Simulation summary

GaCa11Sb9 [Iba2, #45] by r2SCAN+rVV10 => calculated smallest direct gap 1.16 eV, calculated SOC-corrected band gap 1.04 eV
Sr2V(BO3)2 [R-3m] by DFT-HSE06 => calculated smallest direct gap 3.15 eV
Mg4P6N12Se [I-43m, #217] by DFT-HSE06 => calculated smallest direct gap 6.30 eV, calculated SOC-corrected band gap 6.27 eV
NaLaSe2O8 [P-1, #2] by DFT-HSE06 => calculated smallest direct gap 5.94 eV, calculated SOC-corrected band gap 5.86 eV
C15H9NO6 [P-1, #2] by DFT-HSE06 => calculated smallest direct gap 2.57 eV, calculated SOC-corrected band gap 2.57 eV
K2PbBeBr6 [R3] by DFT-HSE06 => calculated smallest direct gap 4.74 eV, calculated SOC-corrected band gap 4.18 eV, calculated direct gap E_g,dir with spin-orbit coupling included 4.30 eV
Bi2Ba4S [I4/mmm, #139] by r2SCAN+rVV10 => calculated smallest direct gap 0.90 eV, calculated SOC-corrected band gap 0.46 eV
C8H8Cu3Na2O16 [P-1, #2] by DFT-HSE06 => calculated smallest direct gap 3.49 eV
C15H6BrNO3 [P-1, #2] by DFT-HSE06 => calculated smallest direct gap 2.68 eV, calculated SOC-corrected band gap 2.23 eV
GaScBr4 [C2/m, #12] by DFT-HSE06 => calculated smallest direct gap 2.00 eV, calculated SOC-corrected band gap 1.98 eV
Ti2Pb2BaO7 [R32, #155] by DFT-HSE06 => calculated smallest direct gap 4.82 eV, calculated SOC-corrected band gap 4.11 eV, calculated direct gap E_g,dir with spin-orbit coupling included 4.44 eV
wurtz-stannite GaCd2AgS4 by GW (G₀W₀@r2SCAN) => calculated smallest direct gap 2.41 eV, renormalisation factor Z at the valence-band maximum 0.76, Z(CBM) 0.80, calculated SOC-corrected band gap 2.40 eV, calculated direct gap E_g,dir with spin-orbit coupling included 2.40 eV; vs experiment: optical gap 2.15 eV (orthorhombic, 300 K)
InCmSe2 [R-3m, #166] by r2SCAN+rVV10 => calculated smallest direct gap 1.07 eV
PbO2 [I41/amd] by DFT-HSE06 => calculated smallest direct gap 1.40 eV, calculated SOC-corrected band gap 0.68 eV, calculated direct gap E_g,dir with spin-orbit coupling included 1.44 eV; vs experiment: PbO2 (β, P42/mnm): optical gap 1.7 eV
V2RhBaO8 [P-3, #147] by DFT-HSE06 => calculated smallest direct gap 1.56 eV
FeMnSbO6 [P42nm, #102] by DFT-HSE06 => calculated smallest direct gap 3.12 eV, calculated SOC-corrected band gap 2.97 eV